Calculated properties

LAK on r2SCAN geometries run on a-InGaZnO4 (low density, 4.75 g/cc), O atom (bonded to 1 In and 2 Ga; 3.51 Å from the defect) at interstitial H (charge +1; as a hydroxyl; nearest metals Ga at 2.4 Å, Zn at 2.6 Å, Ga at 3.2 Å, In at 3.2 Å and Ga at 3.4 Å) (remark: such values missed their lab check; a learned potential made the glass; includes a lasting rearrangement of the glass) finished: nuclear quadrupole coupling constant C_Q of ¹⁷O = 4.45 MHz